First-principles data

| Formula | Symmetry | System | Functional | Remark | Result |
|---|---|---|---|---|---|
| Si | Fd-3m | Sb on Si's site at the intrinsic stacking fault on (111), charge 0, with its carrier, as in a heavily doped crystal | r²SCAN (VASP) | - | relaxation volume Ω$_{rel}$ in the bulk-like region distant from the fault 9.5 Å³ |
| Ga dangling bond (backed by three As) with added F near the interface of Al2O3 on In0.5Ga0.5As(110) | - | 0.8 Å into the In0.5Ga0.5As from interface 2, the lower (110) face of In0.5Ga0.5As against Al2O3 | r2SCAN meta-GGA | one site in one model; the site was built around H, so may be tight; a lower structure may be missing; a nearby site is lower; a lower state of another sort isn't counted; not checked against measurements | ΔE$_{rxn}$ for passivation at E$_{F}$ = (E$_{C}$ + E$_{V}$)/2 of In$_{0.5}$Ga$_{0.5}$As (molecular F$_{2}$ reservoir, negative = exothermic) -3.77 eV; passivation reaction energy (negative if exothermic) from HF, releasing 1/2 H2 (Fermi level at mid-gap of In0.5Ga0.5As) -0.95 eV |
| ordered Hf$_{0.5}$Zr$_{0.5}$O$_{2}$ | Pc | H–F defect pair ($\mathrm{H_{i}}$–$\mathrm{F_{O}}$), polar orthorhombic phase, Hf and Zr in alternate (001) planes, charge -1, spin 1/2, on the O site with 1 Hf and 2 Zr at a mean 2.11 Å, about C1 symmetry, nucleus: Zr with 1 H at 2.04 Å, 6 O at 2.06 to 2.55 Å and 1 F at 2.50 Å, 3.51 Å from the atom with the most spin | DD-PBE0 on HSE06 geometries | hardly checked against measurements for such a metal; this charge is never the stable one; much of the isotropic part may be the PAW potential's error; the isotropic part is numerically unsure by about 3 MHz; the orbital term is left out, and may be large; the isotropic part lacks core polarization | ⁹¹Zr Fermi contact term A$_{iso}$ 18.9 MHz |
| amorphous ZrSiO4 | - | reaction Zr-O + H2O → Zr-OH + H-O of one molecule with one Zr-O bond, at one 2.23 Å bond picked as typical, with the attacked Zr bonded to 7 O, and the leaving O to 4 Zr at angles of 97°, 109° and 140° to the bond | r²SCAN on r²SCAN+rVV10 geometries | not checked against measurements; a learned potential made the glass; other bonds change too; the search is unsure in glasses with a metal | insertion energy of the intact molecule from the gas phase to a site beside the bond in the empty glass -0.52 eV |
| isolated Pt⁰–Bi⁰ atom pair | - | lowest electronic state found, relative to the separate atoms | scalar-relativistic Hartree-Fock | not checked against measurements; lacks spin-orbit coupling, which matters here | interatomic potential energy U(r) at r = 1.2 Å 170.8 eV; interatomic potential energy U(r) at r = 1.3 Å 112.1 eV; interatomic potential energy U(r) at r = 1.4 Å 73.05 eV; interatomic potential energy U(r) at r = 1.5 Å 47.50 eV; interatomic potential energy U(r) at r = 1.6 Å 30.72 eV; interatomic potential energy U(r) at r = 1.8 Å 12.10 eV |
| an isolated pair of neutral P and Ru atoms | - | lowest electronic state found, relative to the separate atoms | scalar-relativistic PBE0 | not checked against measurements | interatomic potential energy U(r) at r = 0.5 Å 1222.5 eV; interatomic potential energy U(r) at r = 0.6 Å 700.3 eV; interatomic potential energy U(r) at r = 0.7 Å 425.7 eV; interatomic potential energy U(r) at r = 0.8 Å 265.3 eV; interatomic potential energy U(r) at r = 0.9 Å 164.4 eV; interatomic potential energy U(r) at r = 1 Å 99.69 eV |
| bare m-HfO$_{2}$($\bar{1}$11) surface | - | F atom (bonded to 2 Hf of the surface) of reacted F2 (split into 2 × F (on Hf)), coverage 0.76 per nm² | PBEsol ΔSCF on r²SCAN+rVV10 geometries | not checked against measurements; other products may be lower | F 1s BE shift (reference: F attached to F in F$_{2}$ vapor) -6.96 eV |
| O-site F dopant in amorphous InGaZnO (In/Ga/Zn = 2/1/3) | - | at an O site originally bonded to Zn at 1.88 Å, Zn at 1.92 Å, In at 2.04 Å | HSE06 (relaxed in HSE06) | a learned potential made the glass; not checked against measurements; one site in one model | O-vacancy filling reaction energy vs. ½F$_{2}$ (q$_{empty}$ = 0, q$_{filled}$ = +1, E$_{F}$ at CBM, favorable below zero) -4.12 eV; O-vacancy filling reaction energy vs. ½F$_{2}$ (q$_{empty}$ = +2, q$_{filled}$ = +1, E$_{F}$ at CBM, favorable below zero) -4.41 eV |